## C2A (Ca2Al2O5) (Fmmm)
SCAN+rVV10 results
average electron effective mass: 0.47 m₀

## BaAcGaO4 (I4mm)
PBEsol results
average electron effective mass: 0.51 m₀

## Rb2SrMgBi2 (P-4m2)
MS-B86bl results
average electron effective mass: 0.11 m₀

## MgZn2Se3 (Cm)
r2SCAN+D3(BJ) results
average electron effective mass: 0.16 m₀

## Y3In3Bi2O14 (C2)
PBEsol results
average electron effective mass: 0.27 m₀

## Al2WO6 (P-31m)
r2SCAN results
average electron effective mass: 1.72 m₀

## YAgSe2 (P-3m1)
WC results
average electron effective mass: 0.56 m₀

## KLi2SbSe2S2 (Fmm2)
PBEsol results
average electron effective mass: 0.56 m₀

## Li2ReBr4Cl2 (P-1)
optB86b-vdW results
remark: not the ground state; doubtful
average electron effective mass: 1.80 m₀

## ScInTe3 (P21/m)
r2SCAN results
remark: doubtful
average electron effective mass: 0.43 m₀

## Pb3S2BrCl (Cm)
AM05 results
average electron effective mass: 0.31 m₀

## Hf3S3Se2Te (R3)
SCAN+rVV10 results
average electron effective mass: 0.54 m₀